{"formula": "the gas-phase protolysis Ta(CH3)3Cl2 + HBr → Ta(CH3)2BrCl2 + CH4", "xc": "CCSD(T)//ωB97X-D3(BJ)", "remark": "the same calculation in ωB97M-V missed its lab check on transition metals' reaction enthalpies", "ΔH of reaction at 298 K [kJ/mol]": -155.1}
{"formula": "the gas-phase abstraction AlH(CH3)2 + F → AlH(CH2)(CH3) + HF", "xc": "PW6B95-D3(BJ)//ωB97X-D3(BJ)", "ΔH of reaction at 298 K [kJ/mol]": -149.6}